Calculations on RhAsTe (Pca21) with the RPA on formation and cohesion (on PBEsol's orbitals) yield a RPA cohesive energy of 4.03 eV/atom and a formation energy E_f at the RPA level of -0.57 eV/atom.

With r²SCAN+rVV10, we obtain for monoclinic CsClO4 (cesium perchlorate) (P21/m) a net spin moment of 0.00 μ_B/atom.

Calculations on cubic Sc2MnCo (Fm-3m) with r2SCAN yield a volume per atom of 17.5 Å³/atom.

Calculations on trigonal Cr2CCl2 (P-3m1) with HSE06+D3 yield a volume per atom of 14.4 Å³/atom.